First-principles data

Cr2Be3Ga in R-3m, #166; r²SCAN; bulk modulus B0 106 GPa